According to r2SCAN meta-GGA, the N interstitial at the coincidence-lattice interface between Al3Sc(111) and Ti-terminated TiN(111) (one solute atom per 0.87 nm², matched at 1:4 surface cells, rotated by 0°, TiN strained by -3.4% and -3.4%) (remark: not checked against measurements; an idealized interface, with no sites tried inside the TiN; the conductor would break within itself first) has a free-surface segregation energy from an interstitial site in bulk Al3Sc (negative if bound) (solute on the TiN fracture surface) of -1.90 eV.